compound  case  theory  remark  vertical +2 → +1 transition level above the valence band maximum of orthorhombic HfO$_2$ [eV]  Franck-Condon relaxation energy in charge state +1 after the vertical transition from +2 [eV]  vertical +1 → +2 transition level above the valence band maximum of orthorhombic HfO$_2$ [eV]  Franck-Condon relaxation energy in charge state +2 after the vertical transition from +1 [eV]  mass-weighted structural difference between the equilibrium geometries in charge states +2 and +1 [amu^½ Å]
O vacancy near the interface of orthorhombic HfO$_2$(100) on amorphous SiO$_2$  0.7 Å into the orthorhombic HfO2 from interface 1, at a site bonded to 2 Hf  HSE  one site in one model; a lower state of another sort isn't counted; this method missed its lab check; includes rebonding  5.88  1.45  2.87  1.56  5.7